First-principles data

| compound | symmetry | case | method | result |
|---|---|---|---|---|
| Ni<sub>3</sub>RuPt<sub>2</sub> | C2/m | - | DFT (PBE) | near-Fermi-level density of states (DOS, window half-width ≈ 0.4 eV) 1.490 states/eV per atom; spin polarisation in the vicinity of the Fermi level -17.72 %; maximum local spin moment 0.557 μ_B |
| ordered Ge<sub>1.5</sub>Si<sub>1.5</sub>C | R3m | As incorporated on the Si sublattice (As<sub>Si</sub>) (next to 3 C and 1 Si), 1 in every 12 substituted | DFT (PBE) | near-Fermi-level density of states (DOS, window half-width ≈ 0.4 eV) 0.132 states/eV per atom |